ωB97M-V//ωB97X-D3(BJ) gives gaseous Zr(OiPr)⁻ (triplet, anion of: isopropoxozirconium) (remark: the singlet is spin-contaminated, so the true gap is probably about twice this) a ΔE_elec(singlet − triplet) of 0.31 eV.